a-SiO2 (4.1 OH/nm²), reaction [C5H7O2]* + MoO2Cl2 → Cl* + [C5H7O2]MoO2Cl* at a full inhibitor layer of acetylacetone (enol) (bound by Hacac → C5H7O2* + H*; 0.7 per nm²), 1.45 nm² supercell, gas pressure 10 Pa
functional: transition-state theory on optB88-vdW//r²SCAN+rVV10
remark: not checked against measurements; one patch of a glass that a learned potential made; the product can fall back, so it assumes a further step that takes 1 s; the slab has a lower form; with estimated vibrations
log10 of the net rate per site in s⁻¹, ignoring competing reactions (250 °C): -17.9
log10 of the net rate per site in s⁻¹, ignoring competing reactions (400 °C): -16.9
log10 of the net rate per site in s⁻¹, ignoring competing reactions (550 °C): -16.2